Calculated properties

## SnPtTi6 (space group Pm-3)
r2SCAN results
mean Bader charge (Ti): 0.77 e
mean Bader charge (Pt): -2.84 e
mean Bader charge (Sn): -1.75 e

## Zn5AuTi4 (space group C2/m)
r2SCAN results
mean Bader charge (Ti): 1.08 e
mean Bader charge (Au): -1.50 e
mean Bader charge (Zn): -0.57 e

## Ta2FeSrN4 (space group Cmcm)
r2SCAN results
mean Bader charge (Sr): 1.45 e
mean Bader charge (Fe): 0.81 e
mean Bader charge (Ta): 2.28 e
mean Bader charge (N): -1.71 e

## SnZrKF7 (space group Pmna)
r2SCAN results
mean Bader charge (K): 0.92 e
mean Bader charge (Zr): 2.89 e
mean Bader charge (Sn): 1.62 e
mean Bader charge (F): -0.78 e

## CrPd9Te2 (space group P4/mmm)
r2SCAN results
mean Bader charge (Cr): 0.97 e
mean Bader charge (Pd): -0.19 e
mean Bader charge (Te): 0.36 e

## MnSc2B6 (space group Pbam)
r2SCAN results
mean Bader charge (Sc): 1.63 e
mean Bader charge (Mn): 0.63 e
mean Bader charge (B): -0.65 e

## P4O6S4 (space group I-4c2)
r2SCAN+rVV10 results
mean Bader charge (P): 3.32 e
mean Bader charge (O): -1.58 e
mean Bader charge (S): -0.95 e

## VOF (space group P21/c)
r2SCAN+U results
mean Bader charge (V): 2.00 e
mean Bader charge (O): -1.23 e
mean Bader charge (F): -0.78 e

## In4Ag (space group I4/m)
r2SCAN results
mean Bader charge (Ag): -0.23 e
mean Bader charge (In): 0.06 e

## PaCeN2 (space group R-3m)
r2SCAN results
mean Bader charge (Ce): 1.43 e
mean Bader charge (Pa): 2.13 e
mean Bader charge (N): -1.78 e

## Pd5La3Ge (space group Imma)
r2SCAN results
mean Bader charge (La): 1.49 e
mean Bader charge (Pd): -0.88 e
mean Bader charge (Ge): -0.09 e

## V2K4O5Se2 (space group C2/m)
r2SCAN results
mean Bader charge (K): 0.85 e
mean Bader charge (V): 2.05 e
mean Bader charge (O): -1.09 e
mean Bader charge (Se): -1.03 e

## VTl3Br6 (space group P2_1/c)
r2SCAN+U+rVV10 results
mean Bader charge (Tl): 0.70 e
mean Bader charge (V): 1.64 e
mean Bader charge (Br): -0.62 e

## SnAuMg4 (space group Pnma)
r2SCAN results
mean Bader charge (Mg): 1.49 e
mean Bader charge (Au): -3.51 e
mean Bader charge (Sn): -2.45 e

## MgCa4F10 (space group I4/m)
r2SCAN results
mean Bader charge (Ca): 1.69 e
mean Bader charge (Mg): 1.82 e
mean Bader charge (F): -0.86 e

## LuGaSe2 (space group R-3m)
r2SCAN+rVV10 results
mean Bader charge (Lu): 1.88 e
mean Bader charge (Ga): 0.59 e
mean Bader charge (Se): -1.24 e

## IrMn4Nb (space group F-43m)
r2SCAN results
mean Bader charge (Nb): 1.11 e
mean Bader charge (Mn): 0.08 e
mean Bader charge (Ir): -1.44 e

## Al2RhLa8 (space group Immm)
r2SCAN results
mean Bader charge (La): 0.66 e
mean Bader charge (Rh): -2.06 e
mean Bader charge (Al): -1.62 e

## SnFe2MnC (space group C2/m)
r2SCAN results
mean Bader charge (Mn): 0.71 e
mean Bader charge (Fe): 0.49 e
mean Bader charge (Sn): -0.17 e
mean Bader charge (C): -1.52 e

## K2Mn(SO4)2·2H2O (space group P-1)
r2SCAN+U results
mean Bader charge (K): 0.89 e
mean Bader charge (Mn): 1.63 e
mean Bader charge (H): 0.64 e
mean Bader charge (S): 4.07 e
mean Bader charge (O): -1.41 e

## Cu2MgGe (space group Cmcm)
r2SCAN results
mean Bader charge (Mg): 1.62 e
mean Bader charge (Cu): -0.41 e
mean Bader charge (Ge): -0.80 e

## BiPd5As (space group P4/mmm)
r2SCAN results
mean Bader charge (Pd): -0.15 e
mean Bader charge (Bi): 0.58 e
mean Bader charge (As): 0.19 e

## Ca14MgAl (space group Amm2)
r2SCAN results
mean Bader charge (Ca): 0.41 e
mean Bader charge (Mg): -2.70 e
mean Bader charge (Al): -3.03 e

## IrRh4Cr3 (space group I4/mmm)
r2SCAN results
mean Bader charge (Cr): 0.88 e
mean Bader charge (Rh): -0.53 e
mean Bader charge (Ir): -0.53 e

## Ba6AgIn5 (space group Cmmm)
r2SCAN results
mean Bader charge (Ba): 1.12 e
mean Bader charge (Ag): -1.07 e
mean Bader charge (In): -1.13 e

## KRbAs2P (space group Fmmm)
r2SCAN+rVV10 results
mean Bader charge (Rb): 0.76 e
mean Bader charge (K): 0.80 e
mean Bader charge (As): -0.46 e
mean Bader charge (P): -0.63 e

## Al3NiY8 (space group P6_3mc)
r2SCAN results
mean Bader charge (Y): 1.25 e
mean Bader charge (Ni): -2.88 e
mean Bader charge (Al): -2.38 e

## MnAc2SbS6 (space group P2_1/c)
r2SCAN results
mean Bader charge (Mn): 1.29 e
mean Bader charge (Ac): 2.13 e
mean Bader charge (Sb): 1.41 e
mean Bader charge (S): -1.16 e

## BiInTi (space group Fddd)
r2SCAN results
mean Bader charge (Ti): 0.97 e
mean Bader charge (In): -0.38 e
mean Bader charge (Bi): -0.58 e

## SnRh6Nb5 (space group Cmmm)
r2SCAN results
mean Bader charge (Nb): 1.09 e
mean Bader charge (Rh): -0.96 e
mean Bader charge (Sn): 0.32 e

## Ba2ZnN2 (space group I4/mmm)
r2SCAN results
mean Bader charge (Ba): 1.38 e
mean Bader charge (Zn): 0.54 e
mean Bader charge (N): -1.65 e

## chalcopyrite BeGeP2
r2SCAN results
mean Bader charge (Be): 1.60 e
mean Bader charge (Ge): 0.75 e
mean Bader charge (P): -1.17 e